DFT results

- SrCu2Si (space group Pmmn), (011) surface: DFT-r2SCAN work function 2.6 eV
- ScFe4P2 (211) surface (space group P42/mnm): DFT-r2SCAN work function 4.3 eV
- TaSn2 (space group Fddd), (011) surface: DFT-PBEsol work function 4.2 eV
- YHf2Au7 (031) surface (space group Pmmn): DFT-r2SCAN work function 4.7 eV
- HfNi3Cu2 (11-20) surface (space group R3m), treated as non-magnetic: DFT-r2SCAN work function 4.2 eV
- SrErPt4 (100) surface (space group F-43m): DFT-r2SCAN work function 3.2 eV
- Zr2VAl3 (space group R-3m), (21-31) surface: DFT-r2SCAN work function 3.8 eV
- ZrBi2 (112) surface (space group I4/mcm): DFT-r2SCAN work function 4.2 eV
- Ta2W3Zn (001) surface (space group P4/nmm): DFT-r2SCAN work function 4.4 eV
- Co3Ir (20-21) surface (space group P63/mmc): DFT-r2SCAN work function 4.9 eV
- ScNi2 (311) surface (space group Fd-3m), treated as non-magnetic: DFT-r2SCAN work function 3.9 eV
- PtGeTe (100) surface (space group P213): DFT-r2SCAN work function 4.8 eV
- PaIrSi (100) surface (space group F-43m): DFT-r2SCAN work function 3.7 eV
- HfNi4Si2 (111) surface (space group P42/mnm), treated as non-magnetic: DFT-r2SCAN work function 4.3 eV
- Ti8P9 (100) surface (space group C2/m): DFT-r2SCAN work function 4.7 eV
- TiV5C3 (112) surface (space group C2/m): r2SCAN+rVV10 work function 3.6 eV
- Y2Hf2N3 (201) surface (space group C2/m): DFT-r2SCAN work function 3.2 eV
- Cs2PdAu2 (110) surface (space group Cmcm): r2SCAN+rVV10 work function 1.7 eV
- TaNb (space group Cmmm), (010) surface: DFT-r2SCAN work function 4.7 eV
- ZrTaIr2SnSb (112) surface (space group P-4m2): DFT-r2SCAN work function 4.3 eV
- Zr2Cd3 (01-15) surface (space group R-3m): DFT-PBEsol work function 4.2 eV
- PtIn (101) surface (space group C2/m): DFT-r2SCAN work function 4.6 eV
- Ta2Ge3Si (space group P3112), (11-22) surface: DFT-r2SCAN work function 4.4 eV
- TaNb3N4 (space group P-6m2), (11-20) surface: DFT-r2SCAN work function 4.6 eV
- MnFeAl4 (110) surface (space group P4/mmm): DFT-r2SCAN work function 4.3 eV
- Pa3O (031) surface (space group Immm): DFT-r2SCAN work function 3.2 eV
- Ni7Pt4Te (001) surface (space group Immm): DFT-r2SCAN work function 3.9 eV
- AlTa3N4 (10-12) surface (space group P63/mmc): DFT-r2SCAN work function 5.0 eV
- OsIr2 (0001) surface (space group P3112): r2SCAN+rVV10 work function 5.6 eV
- Y2Ge3Cl (010) surface (space group Cmcm): r2SCAN+rVV10 work function 3.1 eV
- YRh3 (10-14) surface (space group R-3m): DFT-r2SCAN work function 3.4 eV
- La4Pt9Ga24 (20-1) surface (space group C2/m): DFT-r2SCAN work function 3.6 eV